## RuAsO4 (I41md), H substituting for O (next to 2 As and 1 Ru), 1 of 16 replaced
r²SCAN results
D(E) averaged from about 0.4 eV below to about 0.4 eV above EF: 0.365 states/eV per atom

## Mg3Y3RhAgZn (P-6)
TM results
D(E) averaged from about 0.4 eV below to about 0.4 eV above EF: 0.727 states/eV per atom

## ScNi5 (P6/mmm), Al substituting for Ni (6-fold site), Al doping level: 10%
rSCAN results
D(E) averaged from about 0.4 eV below to about 0.4 eV above EF: 0.894 states/eV per atom
spin polarization ratio near the Fermi energy: -25.66 %
max. atomic spin moment ms: 0.295 μ_B

## PtCu6 (R-3)
N12 results
D(E) averaged from about 0.4 eV below to about 0.4 eV above EF: 0.299 states/eV per atom